Calculated properties

When tetragonal Ti4FeRh(110) [#123] (6.4 Å thick film) is calculated with r2SCAN meta-GGA, the surface energy σ is 2.24 J/m^2.
When tetragonal Rb2PdH4(100) [#136] (5.8 Å thick film) is calculated with r2SCAN+D3(BJ), the surface energy σ is 0.27 J/m^2.
When zinc-blende cadmium selenide(110) [#216] (4.3 Å thick film) is calculated with DFT-LDA, the surface energy σ is 0.38 J/m^2.
We ran HSE06 hybrid DFT on monoclinic Ru5Rh(010) [#8] (5.4 Å thick film) (remark: doubtful: it includes the strain energy of another functional's geometry) and found that its surface energy σ is 3.56 J/m^2.
We ran r2SCAN+SOC on tetragonal MgLaIrGe2(100) [#119] (12.5 Å thick film) (remark: doubtful: it includes the strain energy of another functional's geometry) and found that its surface energy σ is 1.32 J/m^2.
When the (001) surface of PbO2 [Pnma] (8.5 Å film) is calculated with DFT-LDA (remark: doubtful: it includes the strain energy of another functional's geometry), the surface energy σ is 1.45 J/m^2.
When the (010) surface of NaO2Br [P21/c] (5.7 Å film) is calculated with r2SCAN+SOC (remark: doubtful: it includes the strain energy of another functional's geometry), the surface energy σ is 0.17 J/m^2.
When trigonal RhCo(11-20) [#164] (7.8 Å thick film) is calculated with HISS (remark: doubtful: it includes the strain energy of another functional's geometry), the surface energy σ is 2.12 J/m^2.
We ran HSE06 hybrid DFT on tetragonal Ta2RuPt(100) [#139] (8.1 Å thick film) (remark: doubtful: it includes the strain energy of another functional's geometry) and found that its surface energy σ is 3.06 J/m^2.
We ran HSE06 hybrid DFT on the (11-20) surface of KScS2 [R-3m] (5.7 Å film) and found that its surface energy σ is 0.69 J/m^2.
We ran DFT (PBEsol) on the (001) surface of Lu5Ir2 [C2/c] (3.5 Å film) and found that its surface energy σ is 1.33 J/m^2.
When the (100) surface of SnTe3 [P4/nmm] (4.4 Å film) is calculated with r2SCAN+SOC (remark: doubtful: it includes the strain energy of another functional's geometry), the surface energy σ is 0.23 J/m^2.
When rhombohedral europium oxyfluoride(0001) (12.8 Å thick film) is calculated with BEEF-vdW (remark: doubtful: it includes the strain energy of another functional's geometry), the surface energy σ is 0.80 J/m^2.
When hexagonal La3Pt2NiSn3(10-10) [#189] (19.7 Å thick film) is calculated with r2SCAN+rVV10, the surface energy σ is 1.33 J/m^2.
We ran SevenNet-0 (machine-learned potential) on tetragonal plutonium oxyfluoride(100) [#129] (3.9 Å thick film) and found that its surface energy σ is 0.61 J/m^2.
We ran BEEF-vdW on the (110) surface of TiMnRhGe [F-43m] (12.6 Å film) (remark: doubtful: it includes the strain energy of another functional's geometry) and found that its surface energy σ is 1.86 J/m^2.
When the (010) surface of LaSb2 [P21/c] (14.5 Å film) is calculated with DFT (PBEsol), the surface energy σ is 0.73 J/m^2.
We ran PET-MAD-S 1.6 (machine-learned potential) on the (11-20) surface of LaPtPdIn [P-6m2] (6.9 Å film) and found that its surface energy σ is 1.11 J/m^2.
We ran SevenNet-0 (machine-learned potential) on the (101) surface of Sc2ZrCo3 [P4/mmm] (11.8 Å film) and found that its surface energy σ is 1.83 J/m^2.
We ran HSE06 hybrid DFT on orthorhombic SrLa5In6(100) [#71] (8.3 Å thick film) (remark: doubtful: it includes the strain energy of another functional's geometry) and found that its surface energy σ is 0.81 J/m^2.
When the (110) surface of VNi5 [C2/m] (12.5 Å film) is calculated with DFT (PBEsol), the surface energy σ is 2.94 J/m^2.
We ran HSE06 hybrid DFT on the (110) surface of CoCuAl2 [Fm-3m] (6.1 Å film) (remark: doubtful: it includes the strain energy of another functional's geometry) and found that its surface energy σ is 1.56 J/m^2.
When the (100) surface of CsK2AsO4 [I-42m] (12.7 Å film) is calculated with HSE06 hybrid DFT, the surface energy σ is 0.30 J/m^2.
We ran r2SCAN+rVV10 on the (110) surface of ScIrCoSn [F-43m] (8.9 Å film) (remark: doubtful: it includes the strain energy of another functional's geometry) and found that its surface energy σ is 1.86 J/m^2.